First-principles data

monoclinic hafnium(IV) oxide, silver replacing hafnium (Ag<sub>Hf</sub>), net spin moment: 0 μB for charge +1, 1 μB for charge 0
functional: HISS
remark: one charge is never the lowest (negative U); the host also self-traps holes; such values missed their lab check
vertical optical ionization energy, hole to the valence band, initial charge state +1: 3.54 eV

gallium mononitride, oxygen at an interstitial site (O<sub>i</sub>), net spin moment: 1 μB for charge -1, 0 μB for charge -2, metastable defect configuration for charge -2
functional: HISS
remark: one charge is never the lowest (negative U); such values missed their lab check
vertical photoionization energy for electron emission from charge state -2: 2.43 eV
photon energy of vertical emission on hole capture at charge -2, if radiative: 1.63 eV

diamond cubic Si [Fd-3m], Mo on Si's site, net spin 2 μB at charge 0 and 1 μB at charge -1
functional: DD-r2SCAN
remark: such values missed their lab check
vertical photoionization energy for electron emission from charge state -1: 0.10 eV
photon energy of vertical emission on hole capture at charge -1, if radiative: 1.05 eV

hexagonal lanthanum sesquioxide [P-3m1], yttrium replacing lanthanum (Y<sub>La</sub>), net spin moment: 0 μB for charge 0, 1 μB for charge -1
functional: DD-r2SCAN
remark: such values missed their lab check
vertical photoionization energy for electron emission from charge state -1: 1.48 eV

beta-Ga2O3 [C2/m], Li on Ga's site, on the Ga site with 4 O neighbours at a mean 1.84 Å, net spin 3 μB at charge +1 and 2 μB at charge 0, in a metastable form at charge 0
functional: r2SCAN
remark: the spin is unsure; the host also self-traps holes; such energies were too low in their lab check
vertical optical ionization energy, hole to the valence band, initial charge state +1: 0.95 eV

monoclinic ZrO2 [P21/c], Ge on Zr's site, net spin 1 μB at charge +1 and 0 μB at charge 0
functional: HSE06
remark: the host also self-traps holes; such energies were too low in their lab check
vertical optical ionization energy, hole to the valence band, initial charge state +1: 1.85 eV

4H-carborundum, iron at an interstitial site (Fe<sub>i</sub>), net spin moment: 1 μB for charge -1, 0 μB for charge -2
functional: HSE06
remark: such energies were too low in their lab check
vertical photoionization energy for electron emission from charge state -2: 0.54 eV
photon energy of vertical emission on hole capture at charge -2, if radiative: 2.61 eV

ordered Hf<sub>0.5</sub>Zr<sub>0.5</sub>O<sub>2</sub> [Pc], cobalt replacing hafnium (Co<sub>Hf</sub>), net spin moment: 3 μB for charge -2, 2 μB for charge -3
functional: DD-r2SCAN
remark: such values missed their lab check
vertical photoionization energy for electron emission from charge state -3: 1.65 eV

β-trisilicon tetranitride, selenium replacing nitrogen (Se<sub>N</sub>), 3-coordinate N site, mean N–Si bond length 1.73 Å, spin-only moments 0 μB (charge +1) and 1 μB (charge 0), charge +1 in a higher-lying local minimum
functional: HISS
remark: one charge is never the lowest (negative U); such values missed their lab check
vertical photoionization energy for electron emission from charge state 0: 4.78 eV
photon energy of vertical emission on hole capture at charge 0, if radiative: 1.85 eV

quartz (silicon(IV) oxide) [P3<sub>2</sub>21], iron at an interstitial site (Fe<sub>i</sub>), net spin moment: 3 μB for charge -1, 2 μB for charge -2, metastable defect configuration for charge -2
functional: DD-r2SCAN
remark: such values missed their lab check
vertical photoionization energy for electron emission from charge state -2: 2.60 eV
photon energy of vertical emission on hole capture at charge -2, if radiative: 7.98 eV

aluminium nitride, silicon replacing aluminum (Si<sub>Al</sub>), net spin moment: 1 μB for charge 0, 0 μB for charge -1
functional: DD-r2SCAN
remark: one charge is never the lowest (negative U); a lower electronic state was found; such values missed their lab check
vertical photoionization energy for electron emission from charge state -1: 2.63 eV
photon energy of vertical emission on hole capture at charge -1, if radiative: 4.02 eV

corundum (aluminum(III) oxide), oxygen vacancy (V<sub>O</sub>), net spin moment: 0 μB for charge 0, 1 μB for charge -1
functional: DD-r2SCAN
remark: one charge is never the lowest (negative U); such values missed their lab check
vertical photoionization energy for electron emission from charge state -1: 3.10 eV
photon energy of vertical emission on hole capture at charge -1, if radiative: 7.05 eV